Compound; System; Method; Calculated direct band gap [eV]
ordered AlTe0.5Se0.5; 2D form, two layers, turned 180°, Se over a hollow; HSE06@PBE; 2.494
WSeTe; 2D form, two layers, parallel, Se over W; r2SCAN meta-GGA; 0.925
MoTe2; sheet, two layers, turned 180°, Te over a hollow; HSE06@PBE; 1.590
BiSbTe3; 2D form, two layers, turned 180°, Te over Te; HSE06 hybrid DFT; 1.147